Simulation summary

Within RPBE//rev-vdW-DF2, CF₂C(O)CC(CF)O adsorbed on the Al/Cu-terminated (001) surface of η2-CuAl, indexed with b < c < a (remark: the same calculation in rev-vdW-DF2 missed its lab check; some starts fell apart, so it may be short-lived) is found to have a formation energy w.r.t. H₂O(g) + CH₄(g) + HF(g) + H₂(g) of 11.07 eV.